DFT results

At the r2SCAN meta-GGA level, IrNiSi (space group Pnma) shows a plasma energy of 3.00 eV, an rms electron group velocity at E_F of 2.51 ×10⁵ m/s, a product of electrical resistivity ρ and carrier mean free path λ of 15.2 ×10⁻¹⁶ Ω m², a minimum plasma frequency of 2.70 eV, a plasma frequency along the direction where it is highest of 3.16 eV and a ρλ along the most favorable axis of 12.4 ×10⁻¹⁶ Ω m².
According to r2SCAN meta-GGA, In₂Ir₄LaGe₄ (space group I-42m) has a plasma energy of 2.32 eV, an rms electron group velocity at E_F of 3.86 ×10⁵ m/s, a product of electrical resistivity ρ and carrier mean free path λ of 35.9 ×10⁻¹⁶ Ω m², a minimum plasma frequency of 1.43 eV, a plasma frequency along the direction where it is highest of 2.65 eV and a ρλ along the most favorable axis of 28.5 ×10⁻¹⁶ Ω m².
At the r2SCAN meta-GGA level, AlPtLa₄ (space group P2₁/m) shows a plasma energy of 2.54 eV, an rms electron group velocity at E_F of 2.67 ×10⁵ m/s, a product of electrical resistivity ρ and carrier mean free path λ of 22.0 ×10⁻¹⁶ Ω m², a minimum plasma frequency of 2.37 eV, a plasma frequency along the direction where it is highest of 2.76 eV and a ρλ along the most favorable axis of 19.5 ×10⁻¹⁶ Ω m².
According to r2SCAN meta-GGA, Zn₃Au₂Ba (space group C2/m) has a plasma energy of 4.06 eV, an rms electron group velocity at E_F of 6.60 ×10⁵ m/s, a product of electrical resistivity ρ and carrier mean free path λ of 21.1 ×10⁻¹⁶ Ω m², a minimum plasma frequency of 2.28 eV, a plasma frequency along the direction where it is highest of 5.00 eV and a ρλ along the most favorable axis of 14.1 ×10⁻¹⁶ Ω m².
At the r2SCAN meta-GGA level, InZnCuTi (space group Pmmm) shows a plasma energy of 3.14 eV, an rms electron group velocity at E_F of 4.02 ×10⁵ m/s, a product of electrical resistivity ρ and carrier mean free path λ of 22.6 ×10⁻¹⁶ Ω m², a minimum plasma frequency of 2.90 eV, a plasma frequency along the direction where it is highest of 3.40 eV and a ρλ along the most favorable axis of 18.8 ×10⁻¹⁶ Ω m².
According to r2SCAN meta-GGA, NiFe₇ (space group Im-3m) has a plasma energy of 5.95 eV, an rms electron group velocity at E_F of 7.37 ×10⁵ m/s, a product of electrical resistivity ρ and carrier mean free path λ of 12.2 ×10⁻¹⁶ Ω m² and a charge-current spin polarization P_j of 75 %.
According to r2SCAN meta-GGA, Cr₄InCuS₈ (space group R3m) has a plasma energy of 1.21 eV, an rms electron group velocity at E_F of 1.79 ×10⁵ m/s, a product of electrical resistivity ρ and carrier mean free path λ of 63.9 ×10⁻¹⁶ Ω m², a minimum plasma frequency of 1.16 eV, a plasma frequency along the direction where it is highest of 1.24 eV and a ρλ along the most favorable axis of 62.5 ×10⁻¹⁶ Ω m².
According to r2SCAN meta-GGA, Zn₁₇HfY (space group R3m) has a plasma energy of 4.03 eV, an rms electron group velocity at E_F of 7.07 ×10⁵ m/s, a product of electrical resistivity ρ and carrier mean free path λ of 22.4 ×10⁻¹⁶ Ω m², a minimum plasma frequency of 3.98 eV, a plasma frequency along the direction where it is highest of 4.14 eV and a ρλ along the most favorable axis of 22.3 ×10⁻¹⁶ Ω m².
According to r2SCAN+rVV10, Bi2SbSe4 (space group C2/m) has a plasma energy of 2.67 eV, an rms electron group velocity at E_F of 5.47 ×10⁵ m/s, a product of electrical resistivity ρ and carrier mean free path λ of 39.5 ×10⁻¹⁶ Ω m², a minimum plasma frequency of 1.41 eV, a plasma frequency along the direction where it is highest of 3.14 eV and a ρλ along the most favorable axis of 28.2 ×10⁻¹⁶ Ω m².
At the r2SCAN meta-GGA level, L12 Pt₃Lu shows a plasma energy of 4.93 eV, an rms electron group velocity at E_F of 4.46 ×10⁵ m/s and a product of electrical resistivity ρ and carrier mean free path λ of 10.4 ×10⁻¹⁶ Ω m².
At the r2SCAN meta-GGA level, SnZnPdRu (space group Pmmm) shows a plasma energy of 4.77 eV, an rms electron group velocity at E_F of 5.95 ×10⁵ m/s, a product of electrical resistivity ρ and carrier mean free path λ of 14.8 ×10⁻¹⁶ Ω m², a minimum plasma frequency of 4.51 eV, a plasma frequency along the direction where it is highest of 5.18 eV and a ρλ along the most favorable axis of 14.2 ×10⁻¹⁶ Ω m².
At the r2SCAN meta-GGA level, HfVPd6 (space group P4/mmm) shows a plasma energy of 3.42 eV, an rms electron group velocity at E_F of 4.95 ×10⁵ m/s, a product of electrical resistivity ρ and carrier mean free path λ of 24.1 ×10⁻¹⁶ Ω m², a minimum plasma frequency of 3.23 eV, a plasma frequency along the direction where it is highest of 3.50 eV and a ρλ along the most favorable axis of 22.6 ×10⁻¹⁶ Ω m².
According to r2SCAN meta-GGA, RhMo₄Nb₅ (space group P4/mmm) has a plasma energy of 4.87 eV, an rms electron group velocity at E_F of 5.23 ×10⁵ m/s, a product of electrical resistivity ρ and carrier mean free path λ of 11.9 ×10⁻¹⁶ Ω m², a minimum plasma frequency of 4.00 eV, a plasma frequency along the direction where it is highest of 5.25 eV and a ρλ along the most favorable axis of 10.2 ×10⁻¹⁶ Ω m².
At the r2SCAN meta-GGA level, Ir₂RuCo (space group I4/mmm) shows a plasma energy of 7.06 eV, an rms electron group velocity at E_F of 4.83 ×10⁵ m/s, a product of electrical resistivity ρ and carrier mean free path λ of 5.30 ×10⁻¹⁶ Ω m², a minimum plasma frequency of 6.00 eV, a plasma frequency along the direction where it is highest of 7.53 eV and a ρλ along the most favorable axis of 4.86 ×10⁻¹⁶ Ω m².
At the r2SCAN meta-GGA level, Zn₃PdSr₂ (space group Pmm2) shows a plasma energy of 5.17 eV, an rms electron group velocity at E_F of 6.79 ×10⁵ m/s, a product of electrical resistivity ρ and carrier mean free path λ of 13.7 ×10⁻¹⁶ Ω m², a minimum plasma frequency of 4.45 eV, a plasma frequency along the direction where it is highest of 5.70 eV and a ρλ along the most favorable axis of 11.3 ×10⁻¹⁶ Ω m².
At the r2SCAN meta-GGA level, Hf4C2TeS (space group P-6m2) shows a plasma energy of 3.06 eV, an rms electron group velocity at E_F of 5.75 ×10⁵ m/s, a product of electrical resistivity ρ and carrier mean free path λ of 32.5 ×10⁻¹⁶ Ω m², a minimum plasma frequency of 2.32 eV, a plasma frequency along the direction where it is highest of 3.37 eV and a ρλ along the most favorable axis of 26.5 ×10⁻¹⁶ Ω m².
According to r2SCAN+rVV10, RhAc₂Br (space group R-3m) has a plasma energy of 2.04 eV, an rms electron group velocity at E_F of 5.24 ×10⁵ m/s, a product of electrical resistivity ρ and carrier mean free path λ of 64.4 ×10⁻¹⁶ Ω m², a minimum plasma frequency of 0.70 eV, a plasma frequency along the direction where it is highest of 2.45 eV and a ρλ along the most favorable axis of 45.1 ×10⁻¹⁶ Ω m².
According to r2SCAN meta-GGA, ZnCa₂Si₃ (space group Imm2) has a plasma energy of 4.36 eV, an rms electron group velocity at E_F of 6.68 ×10⁵ m/s, a product of electrical resistivity ρ and carrier mean free path λ of 18.5 ×10⁻¹⁶ Ω m², a minimum plasma frequency of 3.65 eV, a plasma frequency along the direction where it is highest of 5.29 eV and a ρλ along the most favorable axis of 13.0 ×10⁻¹⁶ Ω m².
At the r2SCAN meta-GGA level, Fe₄Nb₅Si₄ (space group I4/m) shows a plasma energy of 1.88 eV, an rms electron group velocity at E_F of 2.07 ×10⁵ m/s, a product of electrical resistivity ρ and carrier mean free path λ of 30.8 ×10⁻¹⁶ Ω m², a minimum plasma frequency of 1.85 eV, a plasma frequency along the direction where it is highest of 1.93 eV and a ρλ along the most favorable axis of 29.9 ×10⁻¹⁶ Ω m².
At the r2SCAN meta-GGA level, Pt₆Fe₂V (space group Fmmm) shows a plasma energy of 5.46 eV, an rms electron group velocity at E_F of 5.46 ×10⁵ m/s, a product of electrical resistivity ρ and carrier mean free path λ of 10.5 ×10⁻¹⁶ Ω m², a minimum plasma frequency of 3.83 eV, a plasma frequency along the direction where it is highest of 6.18 eV and a ρλ along the most favorable axis of 7.97 ×10⁻¹⁶ Ω m².
At the r2SCAN meta-GGA level, TaRhO₄ (space group Cmmm) shows a plasma energy of 0.44 eV, an rms electron group velocity at E_F of 1.61 ×10⁵ m/s, a product of electrical resistivity ρ and carrier mean free path λ of 474 ×10⁻¹⁶ Ω m², a minimum plasma frequency of 0.32 eV, a plasma frequency along the direction where it is highest of 0.60 eV and a ρλ along the most favorable axis of 306 ×10⁻¹⁶ Ω m².
At the r2SCAN meta-GGA level, V4Ru5In (space group P4/mmm) shows a plasma energy of 3.24 eV, an rms electron group velocity at E_F of 2.57 ×10⁵ m/s, a product of electrical resistivity ρ and carrier mean free path λ of 14.0 ×10⁻¹⁶ Ω m², a minimum plasma frequency of 1.41 eV, a plasma frequency along the direction where it is highest of 3.84 eV and a ρλ along the most favorable axis of 10.2 ×10⁻¹⁶ Ω m².
According to r2SCAN meta-GGA, Sr2Ag4Sn3Bi (space group P-4m2) has a plasma energy of 4.04 eV, an rms electron group velocity at E_F of 6.44 ×10⁵ m/s, a product of electrical resistivity ρ and carrier mean free path λ of 20.5 ×10⁻¹⁶ Ω m², a minimum plasma frequency of 3.69 eV, a plasma frequency along the direction where it is highest of 4.20 eV and a ρλ along the most favorable axis of 18.5 ×10⁻¹⁶ Ω m².
According to r2SCAN meta-GGA, Ru₅HfSc₄ (space group P4/mmm) has a plasma energy of 6.46 eV, an rms electron group velocity at E_F of 6.55 ×10⁵ m/s, a product of electrical resistivity ρ and carrier mean free path λ of 8.34 ×10⁻¹⁶ Ω m², a minimum plasma frequency of 5.97 eV, a plasma frequency along the direction where it is highest of 6.70 eV and a ρλ along the most favorable axis of 7.87 ×10⁻¹⁶ Ω m².
According to r2SCAN meta-GGA, La2Pd6BAs (space group R-3m) has a plasma energy of 2.60 eV, an rms electron group velocity at E_F of 3.82 ×10⁵ m/s, a product of electrical resistivity ρ and carrier mean free path λ of 30.7 ×10⁻¹⁶ Ω m², a minimum plasma frequency of 2.37 eV, a plasma frequency along the direction where it is highest of 2.99 eV and a ρλ along the most favorable axis of 25.5 ×10⁻¹⁶ Ω m².
At the r2SCAN meta-GGA level, Cr₄BeCuS₈ (space group F-43m) shows a plasma energy of 1.19 eV, an rms electron group velocity at E_F of 1.36 ×10⁵ m/s, a product of electrical resistivity ρ and carrier mean free path λ of 52.4 ×10⁻¹⁶ Ω m² and a charge-current spin polarization P_j of 98 %.
According to r2SCAN meta-GGA, In₄IrRuSr₂ (space group Amm2) has a plasma energy of 3.89 eV, an rms electron group velocity at E_F of 5.04 ×10⁵ m/s, a product of electrical resistivity ρ and carrier mean free path λ of 17.8 ×10⁻¹⁶ Ω m², a minimum plasma frequency of 2.16 eV, a plasma frequency along the direction where it is highest of 4.76 eV and a ρλ along the most favorable axis of 11.9 ×10⁻¹⁶ Ω m².
According to r2SCAN meta-GGA, IrNiTa (space group P6₃/mmc) has a plasma energy of 2.97 eV, an rms electron group velocity at E_F of 4.78 ×10⁵ m/s, a product of electrical resistivity ρ and carrier mean free path λ of 28.1 ×10⁻¹⁶ Ω m², a minimum plasma frequency of 2.54 eV, a plasma frequency along the direction where it is highest of 3.68 eV and a ρλ along the most favorable axis of 18.1 ×10⁻¹⁶ Ω m².
At the r2SCAN+rVV10 level, BiSn₅Sb₄ (space group I4/mmm) shows a plasma energy of 8.18 eV, an rms electron group velocity at E_F of 13.2 ×10⁵ m/s, a product of electrical resistivity ρ and carrier mean free path λ of 10.4 ×10⁻¹⁶ Ω m², a minimum plasma frequency of 8.15 eV, a plasma frequency along the direction where it is highest of 8.20 eV and a ρλ along the most favorable axis of 10.1 ×10⁻¹⁶ Ω m².
According to r2SCAN meta-GGA, Sc4NiRh2Au (space group R-3m) has a plasma energy of 5.85 eV, an rms electron group velocity at E_F of 6.23 ×10⁵ m/s, a product of electrical resistivity ρ and carrier mean free path λ of 9.21 ×10⁻¹⁶ Ω m², a minimum plasma frequency of 5.83 eV, a plasma frequency along the direction where it is highest of 5.85 eV and a ρλ along the most favorable axis of 9.18 ×10⁻¹⁶ Ω m².
According to r2SCAN meta-GGA, Rh₃ScLa₂Ge₄ (space group P-4m2) has a plasma energy of 3.95 eV, an rms electron group velocity at E_F of 4.66 ×10⁵ m/s, a product of electrical resistivity ρ and carrier mean free path λ of 15.6 ×10⁻¹⁶ Ω m², a minimum plasma frequency of 2.08 eV, a plasma frequency along the direction where it is highest of 4.60 eV and a ρλ along the most favorable axis of 11.8 ×10⁻¹⁶ Ω m².
According to r2SCAN meta-GGA, Rh₃Nb₁₃ (space group Amm2) has a plasma energy of 4.34 eV, an rms electron group velocity at E_F of 4.02 ×10⁵ m/s, a product of electrical resistivity ρ and carrier mean free path λ of 11.7 ×10⁻¹⁶ Ω m², a minimum plasma frequency of 4.13 eV, a plasma frequency along the direction where it is highest of 4.62 eV and a ρλ along the most favorable axis of 11.2 ×10⁻¹⁶ Ω m².